{"formula": "D022 TaPd3", "sg": "I4/mmm", "case": "Sc substituting for Pd (site 1 of 2), 1 in 27", "xc": "optB88-vdW", "remark": "doubtful: it includes the strain energy of another functional's geometry", "substitution energy [eV]": 0.4}
{"formula": "Zn5S2SeTe2", "sg": "Cm, No. 8", "case": "Cl_{S} center (site 1 of 2), 1 in 6", "xc": "DFT-LDA", "remark": "doubtful: it includes the strain energy of another functional's geometry", "substitution energy [eV]": 1.6}
{"formula": "Ba3Tb2O5Cl2", "sg": "I4/mmm", "case": "Br substituting for Cl, 1 in 4", "xc": "DFT (PBEsol)", "remark": "doubtful: the run may have ended in a false, metastable or unconverged electronic or spin state", "substitution energy [eV]": 0.6}
{"formula": "BaSc4Al5", "sg": "P4/mmm, No. 123", "case": "Zn_{Al} center (site 3 of 3), 1 in 20", "xc": "r2SCAN meta-GGA", "substitution energy [eV]": 0.1}
{"formula": "Zr2Sn3S5Se5", "sg": "P1", "case": "Cl substituting for S (site 1 of 5), 1 in 10", "xc": "r²SCAN+rVV10", "substitution energy [eV]": -1.0}
{"formula": "Ag3Al", "sg": "C2/m, No. 12", "case": "Ga_{Al} center, 1 in 8", "xc": "DFT (PBEsol)", "substitution energy [eV]": 0.3}
{"formula": "CaRuPtSi2", "sg": "I-4m2, No. 119", "case": "Al_{Si} center, 1 in 10", "xc": "optB88-vdW", "remark": "doubtful: it includes the strain energy of another functional's geometry", "substitution energy [eV]": 0.1}
{"formula": "In2Ga3As3Sb2", "sg": "Cm, No. 8", "case": "Sn_{As} center (site 1 of 3), 1 in 9", "xc": "DFT-LDA", "remark": "doubtful: it includes the strain energy of another functional's geometry", "substitution energy [eV]": 0.9}
{"formula": "Ta2Mo3S5Se5", "sg": "P1", "case": "Bi substituting for Mo (next to 4 S and 2 Se), 1 in 6", "xc": "rVV10", "substitution energy [eV]": 4.2}
{"formula": "SnSiGe2", "sg": "Pmc21", "case": "Al substituting for Sn (site 2 of 2), 1 in 8", "xc": "BEEF-vdW", "remark": "doubtful: it includes the strain energy of another functional's geometry", "substitution energy [eV]": -0.2}
{"formula": "CoCuSn4", "sg": "P4/mmm, No. 123", "case": "Ni_{Cu} center, 1 in 4", "xc": "DFT (PBEsol)", "substitution energy [eV]": -0.7}
{"formula": "LiTaCoGa", "sg": "F-43m", "case": "Mo substituting for Ta, 1 in 8", "xc": "r2SCAN meta-GGA", "substitution energy [eV]": 1.5}
{"formula": "AgInSe2", "sg": "R-3m, No. 166", "case": "Sn_{In} center, 1 in 7", "xc": "MACE-MPA-0 (machine-learned potential)", "substitution energy [eV]": 0.2}
{"formula": "Ba3Mg2Al7", "sg": "C2/m, No. 12", "case": "Cd_{Mg} center, 1 in 6", "xc": "MACE-MPA-0 (machine-learned potential)", "substitution energy [eV]": 0.0}
{"formula": "ScTiSi", "sg": "P4/nmm, No. 129", "case": "Ti-site vanadium, 1 in 8", "xc": "DFT (PBEsol)", "substitution energy [eV]": 0.2}
{"formula": "In2S3", "sg": "R-3c, No. 167", "case": "Co_{In} center, 1 in 12", "xc": "SevenNet-0 (machine-learned potential)", "substitution energy [eV]": 1.5}
{"formula": "Zr3GaN", "sg": "Cmcm, No. 63", "case": "H_{N} center, 1 in 6", "xc": "DFT-LDA", "remark": "doubtful: it includes the strain energy of another functional's geometry", "substitution energy [eV]": 4.4}
{"formula": "SrMg6Ge2", "sg": "P4/mmm, No. 123", "case": "Zn_{Ge} center, 1 in 8", "xc": "r2SCAN meta-GGA", "remark": "doubtful", "substitution energy [eV]": 0.6}
{"formula": "Zr5Ru6Al", "sg": "C2/m, No. 12", "case": "Ta_{Zr} center (site 3 of 3), 1 in 10", "xc": "optB88-vdW", "remark": "doubtful: it includes the strain energy of another functional's geometry", "substitution energy [eV]": 0.4}
{"formula": "Rb2TlInI4", "sg": "P2/m, No. 10", "case": "Se_{I} center (next to 2 In, 3 Rb and 1 Tl), 1 in 16", "xc": "DFT (PBEsol)", "substitution energy [eV]": 1.6}
{"formula": "Ga3AlP4", "sg": "I212121", "case": "Pb substituting for Al, 1 in 4", "xc": "DFT (PBEsol)", "substitution energy [eV]": 2.6}
{"formula": "Sc5Si3", "sg": "P63/mcm, No. 193", "case": "Hf_{Sc} center (8-fold site), 1 in 30", "xc": "r2SCAN meta-GGA", "substitution energy [eV]": 0.3}
{"formula": "MgPb2Se3", "sg": "P-3m1, No. 164", "case": "S_{Se} center (site 3 of 4), 1 in 18", "xc": "WC", "remark": "doubtful: it includes the strain energy of another functional's geometry", "substitution energy [eV]": -0.1}
{"formula": "ScCd3InO6", "sg": "R3m", "case": "Pb substituting for In, 1 in 4", "xc": "HSE06 hybrid DFT", "remark": "doubtful: it includes the strain energy of another functional's geometry", "substitution energy [eV]": 2.0}
{"formula": "Si2C", "sg": "I-4m2", "case": "Ga substituting for Si (next to 4 C), 1 in 20", "xc": "DFT (PBEsol)", "substitution energy [eV]": 0.1}
{"formula": "WCrFeAl", "sg": "F-43m, No. 216", "case": "Si_{Al} center, 1 in 8", "xc": "PET-OMat-S (machine-learned potential)", "substitution energy [eV]": -0.3}
{"formula": "ScInGa2N4", "sg": "C2/m", "case": "Cd substituting for Ga, 1 in 8", "xc": "vdW-DF-C09", "remark": "doubtful: it includes the strain energy of another functional's geometry", "substitution energy [eV]": 2.2}
{"formula": "CaIrO3", "sg": "Cmcm, No. 63", "case": "Fe_{Ir} center, 1 in 6", "xc": "HSE06 hybrid DFT", "remark": "doubtful: it includes the strain energy of another functional's geometry", "substitution energy [eV]": -3.4}
{"formula": "Ta2Mo3", "sg": "I4/mmm, No. 139", "case": "Mo-site vanadium (14-fold site), 1 in 15", "xc": "HSE06 hybrid DFT", "remark": "doubtful: it includes the strain energy of another functional's geometry", "substitution energy [eV]": 0.3}
{"formula": "C15 TaV2", "sg": "Fd-3m, No. 227", "case": "In_{Ta} center, 1 in 8", "xc": "r²SCAN+SOC", "substitution energy [eV]": 0.9}
{"formula": "Ti3GaC", "sg": "C2/m", "case": "Ta substituting for Ti (next to 1 C), 1 in 18", "xc": "HSE06 hybrid DFT", "substitution energy [eV]": 0.2}
{"formula": "Sn3O4", "sg": "P21/c", "case": "Ta substituting for Sn (3-fold site), 1 in 12", "xc": "MS-B86bl", "remark": "doubtful: it includes the strain energy of another functional's geometry", "substitution energy [eV]": 0.7}